First-principles data

orthorhombic Nb3N2 (Immm) (temperature: 60) was studied in Boltzmann equation in the hybrid HSE06, where its mean width of the phonons, as a share of their frequency, at 60 K by the Boltzmann equation in HSE06 equals 0.04 % and its share of the lattice thermal conductivity that is tunnelling between modes at 60 K by the Boltzmann equation in HSE06 equals 0.00 %.